* monoclinic Li2ZrBr5Cl [Cc]: hybrid DFT (HSE06) calculated Eg 3.97 eV
* orthorhombic CaAl2ThO6 [Pmn21]: hybrid DFT (HSE06) calculated Eg 7.02 eV
* Ca3In2As4 [Pnnm]: hybrid DFT (HSE06) calculated Eg 0.86 eV
* orthorhombic Na3Li2Mn6P6 [Cmm2]: DFT (r2SCAN) calculated Eg 0.00 eV